crystal	space group	theory	result
ScHfSn	No. 129	r2SCAN	a-axis lattice constant 4.232 Å; unit-cell parameter c 7.815 Å; ρ 8.117 g/cm^3; mean nearest-neighbour distance 3.007 Å
HPbSeCl	No. 12	r2SCAN+rVV10	a-axis lattice constant 11.05 Å; lattice constant b 4.283 Å; unit-cell parameter c 9.041 Å; ρ 5.512 g/cm^3; mean nearest-neighbour distance 2.114 Å; ∠(a, c) of the conventional cell 114.7 degrees